Simulation summary

When MgZr3O (space group Pm-3m) is calculated with WC, the calculated band gap is 0.0 eV.
We ran PET-OMat-S (machine-learned potential) on tetragonal MoNi3Zn2 (space group P4/mmm, tetragonal) (remark: without LO-TO splitting) and found that its top optical phonon is 250 cm⁻¹.
We ran DFT-r2SCAN on V2TiMoSi4 (space group Pm) and found that its volume is 14 Å³ per atom.
We ran DFT-HSE06 on tetragonal AsBaBrMg (space group P4/nmm, tetragonal) and found that its calculated smallest direct gap is 2.007 eV.
When orthorhombic Al3As3Ga2Sb2 (space group Imm2, orthorhombic) (+3% biaxial strain in the (001) plane) is calculated with DFT-HSE06, the lattice constant a is 4.279 Å, the lattice constant b is 4.282 Å, the lattice constant c is 28.53 Å, the density is 4.375 g/cm³, the mean distance to the nearest neighbour is 2.560 Å and the shortest distance from As to its first shell of neighbours is 2.513 Å.
We ran r²SCAN+rVV10 on monoclinic S3SeZr2 (space group Pm, monoclinic) and found that its density is 4.193 g/cm³, its mean distance to the nearest neighbour is 2.582 Å, its lattice constant a is 5.967 Å, its lattice constant b is 3.702 Å, its lattice constant c is 6.411 Å and its β of the conventional cell is 90.13 °.
When hexagonal Ga3Ru2Sr (space group P6/mmm, hexagonal) is calculated with MS2, the calculated band gap is 0.0 eV.
We ran PBEsol+SOC on tetragonal NbPd3W2 (space group P4/mmm, tetragonal) (remark: doubtful: it includes the strain energy of another functional's geometry) and found that its energy of formation is -0.1 eV per atom.
When In4AlPAs4 (space group R3m) (-1% uniaxial strain along [11-20]) is calculated with DFT-HSE06, the calculated band gap is 0.9 eV.
We ran MS-PBEl on tetragonal Pt2Ta (space group I4/mmm, tetragonal) and found that its density of states within about 0.2 eV of the Fermi level is 0.395 states/eV per atom and its mean Fermi velocity is 5.238 10⁵ m/s.
We ran SevenNet-0 (machine-learned potential) on tetragonal CoHf3 (space group P4/mmm, tetragonal) (remark: doubtful: it relaxed to a cell whose proportions differ from the given one's by over 8%) and found that its lowest optical phonon at the zone centre (negative if imaginary) is 55.99 cm⁻¹.
When monoclinic As2AuGe (space group C2/m, monoclinic) (+1% biaxial strain in the (100) plane) is calculated with MACE-MPA-0 (machine-learned potential), the energy relative to the unstrained cell is 1.713 meV/atom and the mean in-plane stress, positive in tension is 1.283 GPa.
We ran DFT-HSE06 on TaNbAsBi (space group Pmm2) and found that its lowest optical phonon at the zone centre (negative if imaginary) is 47.21 cm⁻¹.
We ran SOGGA on rhombohedral O2ScSn (space group R-3m, rhombohedral) (on the lattice of InSnO2) and found that its density of states within about 0.2 eV of the Fermi level is 0.114 states/eV per atom.
When tetragonal Ag2PRbS4 (space group I-42m, tetragonal) is calculated with SOGGA, the volume is 22 Å³ per atom.
We ran OFR2 on tetragonal Ga4HfSb4Zr3 (space group I4mm, tetragonal) and found that its volume is 21 Å³ per atom.
When CdN6 (Pbca) is measured, the formation enthalpy is 0.6678 eV/atom (298 K). When monoclinic CdN6 (space group C2, monoclinic) is calculated with WC (remark: doubtful: it includes the strain energy of another functional's geometry), the energy of formation is 0.4 eV per atom.
When trigonal C2FHf3 (space group P-3m1, trigonal) is calculated with DFT-PBEsol, the lowest optical phonon at the zone centre (negative if imaginary) is 41.97 cm⁻¹.
When orthorhombic As3SY4 (space group Cmmm, orthorhombic) is calculated with WC (remark: doubtful: it includes the strain energy of another functional's geometry), the energy of formation is -1.8 eV per atom.
We ran DFT-r2SCAN on Ga5P4Sb (space group I-4m2) and found that its volume is 22 Å³ per atom.
We ran DFT-HSE06 on cubic GaMn (space group P213, cubic) (at 5 GPa) and found that its lowest optical phonon at the zone centre (negative if imaginary) is -38.59 cm⁻¹.
When rhombohedral Ge2La2Se (space group R-3m, rhombohedral) (at 6 GPa) is calculated with DFT-r2SCAN, the change in volume is -7.413 %.
When orthorhombic CaPb3Te4 (space group Cmmm, orthorhombic) is calculated with GW (G0W0 from r²SCAN), the calculated smallest direct gap is 1.359 eV.
We ran DFT-PBEsol on La2AgAu (space group R-3m) and found that its elastic constant C44 is 16.64 GPa, its Drude plasma energy (mean over directions) is 4.057 eV, its Drude plasma energy (in the basal plane) is 3.501 eV, its Drude plasma energy (along c) is 4.987 eV, its resistivity times mean free path, ρλ (mean over directions) is 13.76 10⁻¹⁶ Ω m² and its resistivity times mean free path, ρλ (in the basal plane) is 17.91 10⁻¹⁶ Ω m².